{"formula": "baddeleyite (zirconia)", "case": "Ti-on-Zr substitution (Ti_Zr), charge +2, spin 1, about C1 symmetry, nucleus: O with 1 Ti at 2.11 Å and 2 Zr at 2.27 to 2.33 Å, with the most spin", "xc": "hybrid DFT (HSE06)", "remark": "a lower, rearranged state exists", "¹⁷O A-tensor eigenvalue of smallest magnitude [MHz]": 38.2, "¹⁷O HFC principal value Aii (second largest in magnitude) [MHz]": 39.0, "largest-magnitude principal value of the ¹⁷O hyperfine tensor [MHz]": -149, "core correction A1c to the ¹⁷O Fermi-contact hyperfine coupling [MHz]": 54.0}
{"formula": "the reaction SiHCl* → SiCl* + H* on Si-terminated Mo3Si(110)", "xc": "harmonic transition-state theory on rev-vdW-DF2", "remark": "this method missed its lab check on barriers", "log10(k1/s⁻¹), forward step, T = 200 °C": 10.8, "log10(k1/s⁻¹), forward step, T = 300 °C": 11.3, "log10(k1/s⁻¹), forward step, T = 400 °C": 11.6}
{"formula": "amorphous SiO2 with 4.1 Si-CH3 per nm²", "case": "reacted butanal (turned into C5H11O (with CH3 from the slab, on Si)), coverage 0.69 per nm²", "xc": "r²SCAN on r²SCAN+rVV10 geometries", "remark": "one small patch, and a learned potential made the glass; other products may be lower", "ΔE_vac relative to the adsorbate-free surface [eV]": 0.15}
{"formula": "molybdenum", "sg": "Im-3m, no. 229", "case": "random distribution of interstitial oxygen, mean over directions with stationary atoms, 3.0 defects for every 100 sites of the host lattice", "xc": "r²SCAN + Kubo-Greenwood on PBEsol geometries", "remark": "not checked against measurements", "ρ0 [μΩ-cm]": 22.8, "ratio of residual resistivity ρ0 to defect content [μΩ cm per % of sites]": 7.6}
{"formula": "B2 ScCd", "sg": "Pm-3m", "case": "r2SCAN structure", "xc": "hybrid DFT (HSE06)", "ρ₀λ figure of merit in the constant-mean-free-path approximation [×10⁻¹⁶ Ω m²]": 12.1}
{"formula": "gas-phase reaction SiHMe(OEt)2 + H2O → SiHMe(OH)(OEt) + EtOH", "xc": "CCSD(T)//PBE0-D3(BJ)", "remark": "not checked against measurements", "reaction enthalpy ΔHr at T = 298 K [kJ/mol]": 6.6}
{"formula": "Rh(C2H4)2Cp adsorbed on Rh(111) precovered with 12.7 H per nm²", "case": "1.57 nm² cell", "xc": "rev-vdW-DF2", "shortest C-Rh distance (adsorbate C, surface Rh) [angstrom]": 2.22, "longest Rh-C bond length in the adsorbate [angstrom]": 2.47, "d_max(C-C) within the adsorbate [angstrom]": 1.47}
{"formula": "gaseous Si(NMe2)2(OEt)", "case": "name: bis(dimethylamido)(ethoxo)silicon", "xc": "ωB97X-D3(BJ)", "vibrational zero-point energy [eV]": 6.481}
{"formula": "zinc-blende SiGe", "sg": "F-43m", "case": "Cd on Si's site, an ordered alloy, in its lowest form at each charge", "xc": "hybrid DFT (HSE06)", "remark": "not checked against measurements", "relaxation volume (charge state -2, electron reservoir at the VBM) [Å^3]": 12.1, "ΔV_rel (q = -2, EF = EC) [Å^3]": 17.7, "sensitivity of the defect formation energy to biaxial tensile strain in the (001) plane, charge state -2, electron chemical potential at the VBM [meV/%]": -83, "linear coefficient of E_f(ε) for uniaxial stress in the [110] direction, ε > 0 in tension, charge state -2, εF at the VBM [meV/%]": -40}
{"formula": "polar orthorhombic (Pca21) Hf0.5Zr0.5O2 with Lu on 12.5% of the cation sites and Ta on 12.5% of the cation sites", "case": "σ = 0, Hf12Zr12Lu4Ta4O64 SQS (one configuration), monodomain, direction 1 = longest axis, direction 3 = +P defined from the fluorite structure", "xc": "DFT (r2SCAN)", "remark": "not checked against measurements", "C44 [GPa]": 88, "C55 [GPa]": 82, "C66 [GPa]": 124}
{"formula": "ordered Sc0.125Al0.875N", "sg": "Cm, no. 8", "case": "Ru-on-Sc substitution (Ru_Sc), chemically ordered alloy", "xc": "DFT (r2SCAN)", "remark": "this charge state isn't settled", "ruthenium Bader net charge at a total defect charge of -1 [e]": 0.78}
{"formula": "gas-phase dissociative electron attachment e⁻ + InMe3(C2H4) → InMe3⁻ + C2H4", "xc": "B2GP-PLYP-D3(BJ)//ωB97X-D3(BJ)", "remark": "not checked against measurements", "reaction threshold energy from thermochemistry at 0 K [eV]": 0.09}